compound, space group, case, method, remark, ordinary Hall coefficient R0 at 295 K in a weak field parallel to a (negative for electron-like carriers) [×10⁻¹⁰ m³/C], ordinary Hall effect (OHE) coefficient in a weak b-axis magnetic field at 295 K (negative for electrons) [×10⁻¹⁰ m³/C], "low-field ordinary RH (295 K, H ∥ c) [×10⁻¹⁰ m³/C]", "ordinary ⟨RH⟩ (295 K, B → 0, orientation average) [×10⁻¹⁰ m³/C]"
RuLuGe, Pnma, "r2SCAN cell and atomic positions, with c > a > b", r2SCAN + SOC + Boltzmann transport with a constant mean free path, the same calculation in r2SCAN missed its lab check; so anisotropic that a polycrystal's value can lie far from the mean, 3.89, 6.02, 4.31, 4.74